DFT results

According to optB86b-vdW, Lu5Sn3 (space group P63/mcm) has a mean atomic volume of 25.8 A^3/atom.